## Cs₃Na₃MgI₈ (#166)
r2SCAN+rVV10 results
theoretical least direct gap with spin-orbit coupling: 3.47 eV

## BiRh(SeO₃)₃ (#19)
r2SCAN results
theoretical least direct gap with spin-orbit coupling: 1.72 eV

## HgZrI4 (C2/c)
r2SCAN+rVV10 results
theoretical least direct gap with spin-orbit coupling: 1.64 eV

## LaAc2P3 (Immm)
r2SCAN+rVV10 results
theoretical least direct gap with spin-orbit coupling: 0.20 eV